Compound & Symmetry & System & Functional & Remark & Common logarithm of the equilibrium Br-to-host atom ratio in solid solution at 100 °C & Common logarithm of the equilibrium Br-to-host atom ratio in solid solution at 400 °C & Common logarithm of the equilibrium Br-to-host atom ratio in solid solution at 800 °C \\
\hline
Ni$_{3}$Al (trinickel aluminide) & Pm$\bar{3}$m, #221 & Br in an interstitial position, in equilibrium with Br$_{2}$ at 1 bar, compound phases excluded & PBEsol on rescaled r2SCAN geometries & not checked against measurements; run without spin, though r2SCAN would give the crystal moments; the small cell strains the interstitial, raising its energy & -73.9 & -43.2 & -29.0 \\